According to GGA-PBE, PbCaFeTaO6 (space group F-43m) (at 12 GPa) (remark: doubtful) has an atomic volume of 11.3 Å^3/atom. At the HSEsol level, LaBiAl2O6 (space group P4/nbm) (remark: doubtful: it includes the strain energy of another functional's geometry) shows a ΔE vs. I-42m order of 2.631 meV/atom. At the GW (G₀W₀@PBE) level, AlB3N4 (space group P-6m2) (at 1 GPa) shows a calculated electronic band gap of 3.97 eV. According to GGA-PBE, CdZn2S3 (space group I-4m2, tetragonal) (+2% (001) biaxial strain) has an atomic volume of 22.4 Å^3/atom. According to GGA-PBEsol, Ti2V2Si3Ge (space group Pmm2) has an atomic volume of 13.7 Å^3/atom. According to GGA-PBEsol, BaCuHfO4 (space group I4mm, tetragonal) has a ΔE_f of -2.38 eV per atom. According to r2SCAN meta-GGA, WC-type MoP (+2% (10-10) biaxial strain) has a lowest zone-centre optic mode frequency (negative when imaginary) of 372.5 cm^-1. According to PET-OMAD-S+D3(BJ) (machine-learned potential), YSeH (space group P-6m2, hexagonal) (+1.2% uniaxial strain parallel to [11-20]) has an atomic volume of 15.5 Å^3/atom. At the GGA-PBE level, ZrMoN2 (space group P-3m1) shows a unit cell dimension a of 2.966 Å, a unit-cell parameter c of 5.832 Å, a density of 8.040 g/cm^3 and a mean NN distance of 2.226 Å. According to MACE-MPA-0 (machine-learned potential), BaPbHf2O6 (space group Pmm2, orthorhombic) (remark: without LO-TO splitting) has a top zone-centre optical mode of 710 cm^-1. According to GLLB-SC, Al2BN3 (space group P63mc) (at 4 GPa) has a calculated electronic band gap of 6.90 eV. At the PET-MAD-S 1.6 (machine-learned potential) level, NaLaHf2O6 (space group Fm-3m) (at 12 GPa) shows an atomic volume of 12.8 Å^3/atom. According to PBEsol+D3(BJ), ordered Ga0.5Al0.5P (space group P3m1, trigonal) has a one-third of the trace of the high-frequency dielectric tensor of 9.454. According to GGA-PBEsol, Y3ScSi6N8O6 (space group Cm, monoclinic) (-1% uniaxial strain parallel to [100]) has a strain-induced change in total energy of 1.109 meV/atom and a longitudinal stress in uniaxial tension (+) or compression (−) of -2.913 GPa. According to HSEsol, wurtzite MgSe (space group P63mc, hexagonal) (+3.6% shear deformation between [0001] and [11-20]) has a calculated electronic band gap of 3.47 eV. As measured, unstrained MgSe (zincblende, F-43m) has a band gap of 4.0 eV. According to rVV10, GeSb2S2Te2 (space group R3m, rhombohedral) (+1% (0001) biaxial strain) has a lowest zone-centre optic mode frequency (negative when imaginary) of 35.41 cm^-1. At the GGA-PBEsol level, Cr3V2N5 (space group R-3m) (at 15 GPa) (remark: doubtful) shows an electronic density of states near the Fermi level (within about 0.2 eV) of 0.656 states/eV per atom. At the Tersoff (force field) level, zinc-blende SiGe (space group F-43m) shows a shear modulus (VRH average) of 56.96 GPa, a polycrystalline Young's modulus (Hill) of 140.1 GPa and a relative energy E_rel (reference: Pmna structure) of 1.580 meV/atom. At the PET-OMat-S (machine-learned potential) level, ordered SnSe0.25S0.75 (space group Pm-3m, cubic) shows a ΔE_f of -0.42 eV per atom. At the HSE06@PBE level, 3R-MoS2 (space group R3m, rhombohedral) (+1% (0001) biaxial strain) shows a calculated E_g^dir of 2.143 eV. According to GGA-PBEsol, NaLiW2O4 (space group C2/m, monoclinic) has a ΔE_f of -1.79 eV per atom. At the DFT-LDA level, Ga3AsSb2 (space group I-4m2, tetragonal) (+4.5% (001) biaxial strain, out-of-plane dimension fixed) shows a strain-induced change in total energy of 39.62 meV/atom and an average in-plane stress (tensile positive) of 5.075 GPa. According to GGA-PBEsol, KY2CuS4 (space group Cmcm, orthorhombic) (-1% (001) biaxial strain) has a largest K–ligand distance in the first coordination shell of 3.157 Å and an ε_zz (z normal to the (001) plane) of 0.651 %. At the r2SCAN meta-GGA level, NbMoRu6 (space group P4/mmm, tetragonal) (+3% (001) biaxial strain, out-of-plane dimension fixed) shows a mean NN distance of 2.748 Å, a shortest Ru–neighbor distance in the first coordination shell of 2.729 Å and a largest Ru–ligand distance in the first coordination shell of 2.806 Å. According to GGA-PBEsol, ordered NiGe0.5Si0.5 (space group Pmc21, orthorhombic) has an atomic volume of 12.5 Å^3/atom. At the TPSS level, defect chalcopyrite HgGa2Se4 (space group I-4) (+2% biaxial strain in the (001) plane, other dimensions held) shows a calculated E_g^dir of 1.052 eV. In experiments on unstrained HgGa2Se4 (thiogallate, I-4), the smallest direct gap is 1.95 eV (300 K, optical). According to r2SCAN meta-GGA, Li2BiNbO6 (space group P4/m, tetragonal) (pressure: 8 GPa) (remark: doubtful) has a calculated electronic band gap of 0.65 eV. At the GGA-PBE level, MoCSi (space group I4mm) (+0.8% biaxial strain in the (001) plane) shows an electronic density of states near the Fermi level (within about 0.2 eV) of 0.525 states/eV per atom, a ⟨v_F⟩ of 4.252 10⁵ m/s, a strain-induced change in total energy of 1.500 meV/atom and an average in-plane stress (tensile positive) of 2.275 GPa. According to GGA-PBEsol, cubic V3Si has an electronic density of states near the Fermi level (within about 0.2 eV) of 1.483 states/eV per atom and a c44 of 55.73 GPa. In the lab, V3Si (Pm-3n) shows a C44 of 81 GPa (A15). According to GGA-PBE, ordered Mg0.5Zn0.5Te (space group P3m1, trigonal) has a density of 4.475 g/cm^3, a mean NN distance of 2.716 Å, a unit cell dimension a of 4.473 Å, a unit-cell parameter c of 7.385 Å and an average Mg-site bond length (4 nearest neighbors) of 2.788 Å. According to PET-OMat-S+D3(BJ) (machine-learned potential), ZrSSe (space group P3m1, trigonal) has a K_0 of 41 GPa. According to PBE+D3(BJ), TaWMo2Se8 (space group P3m1, trigonal) (+1% (0001) biaxial strain) has an atomic volume of 20.5 Å^3/atom.